Calculated properties

Hf on Ga's site in β-Ga2O3 (C2/m) (in its lowest form at each charge) was studied in DFT-HSE06 (remark: not checked against measurements), where its minimum principal component of the elastic dipole tensor, charge state +1, Fermi level at the valence band maximum (positive for expansion) equals 7.9 eV, its intermediate principal value of the elastic dipole tensor (positive = expansive) for charge state +1, Fermi level at the VBM equals 9.3 eV and its highest elastic dipole principal value for the defect with charge +1, Fermi level at the top of the valence band (expansion positive) equals 10.3 eV.
A surface N atom (bonded to 2 H, and to Si of the adsorbate; donating an H bond to N; 2.8 Å above the adsorbate-free surface's top heavy atom) beside reacted Si2Cl6 (split into Cl5H2NSi2 (with NH2 from the slab, with no bond to the surface) and Cl (on Al)) on AlN(0001) with its top Al layer fully capped by NH2 and NH3 in a 3:1 ratio (θ = 1.00 nm⁻²) was studied in PBEsol ΔSCF on r2SCAN+rVV10 geometries (remark: its lab check passed, but had no case like this; the slab has an unscreened polarization field; the slab's own field lowers the top's lines by roughly 0.55 eV against the substrate's; other products may be lower), where its N 1s binding energy (referenced to the vacuum level of the adsorbate-free surface, calibrated to one measured line) equals 402.70 eV and its XPS chemical shift of N 1s from the substrate component equals 1.86 eV.
the reaction Ru(C2H5)Cp(CO)2* → Ru(cyclo[CCHCHCHCH])(C2H5)(CO)2* + H* on Ru(0001) precovered with 10.1 O per nm² (surface cell area 1.59 nm²) was studied in optB88-vdW//rev-vdW-DF2 (remark: the same calculation in rev-vdW-DF2 missed its lab check on clean surfaces' barriers; it binds differently on the clean surface), where its ΔΔE_TS (covered − clean, each vs. gas phase) equals 2.26 eV.
A surface N atom (bonded to 6 Ti; 1.1 Å below the surface's top heavy atom; one of 12 alike) of bare TiN(111), ending in Ti was studied in RPBE ΔSCF on r2SCAN+rVV10 geometries (remark: its lab check passed, but had no case like this), where its binding energy Eb of the nitrogen 1s level with respect to the Fermi energy after calibration to one experimental line equals 397.47 eV and its XPS chemical shift of N 1s from the substrate component equals 0.25 eV.
A substitutional Mg impurity at the Be site (MgBe) in bromellite (BeO) (BTE-RTA, T = 300 K, q = -2, n_def = 1e20 cm⁻³, carrier-phonon scattering not included) was studied in r2SCAN + T-matrix and Boltzmann transport (remark: this method missed its lab check on dopants that give free carriers; the defect's scattering is probably a little low), where its frequency up to which the spectral thermal conductivity integrates to 50% of κ_lat equals 10 THz and its phonon mean free path at 50% cumulative thermal conductivity equals 22 nm.
Within B2GP-PLYP-D3(BJ)//ωB97X-D3(BJ), the gas-phase dissociative electron attachment e⁻ + AlMe2(SMe) → AlMe2 + SMe⁻ (remark: not checked against measurements) is found to have a thermodynamic threshold energy at 0 K of 2.18 eV.
Within r2SCAN+rVV10, a surface O atom (bonded to Si, and to Hf of the adsorbate; 0.1 Å above the adsorbate-free surface's top heavy atom) beside the adsorbed product of the step O-H* + HfCp2Me2 → O-Hf(C5H5)2Me* + CH4 on α-cristobalite SiO2(101) with 4.9 Q³ silanols/nm² (θ = 0.61 nm⁻²) (remark: the product may have lower forms) is found to have an O–Si bond length of 1.60 Å and a surface–adsorbate O–Hf bond length of 1.99 Å.
Within ωB97M-V//ωB97X-D3(BJ), gaseous HfBr(NMe2)2 (name: bromobis(dimethylamido)hafnium) is found to have a Hf 5d contribution to the orbital from which the electron is removed in vertical ionisation of 62 %, a Hf 6s contribution to the orbital from which the electron is removed in vertical ionisation of 32 %, a share of the vertical-ionization hole orbital not accounted for by the isolated atoms' occupied shells of 5 % and a root-mean-square radius of the orbital emptied on vertical ionisation of 1.7 Å.